Simulation summary

atomic H adsorbed on Ru(10-15) precovered with 8.9 H per nm², 1.69 nm² cell by r²SCAN+rVV10//rev-vdW-DF2 (remark: the same calculation in rev-vdW-DF2 missed its lab check on clean surfaces; the clean surface's cell may differ in width) -> shift in adsorption energy vs. the clean surface (positive if weaker) 0.19 eV
SiH2I2 on Ni/Si-terminated NiSi(111) in the presence of preadsorbed PF3 (2.6 × 10¹⁴ cm⁻²), slab area 1.16 × 10⁻¹⁴ cm² per cell by optB88-vdW//rev-vdW-DF2 (remark: the same calculation in rev-vdW-DF2 missed its lab check on clean surfaces; it may split as it lands; an adsorbed state may be short-lived) -> shift in adsorption energy vs. the clean surface (positive if weaker) 0.17 eV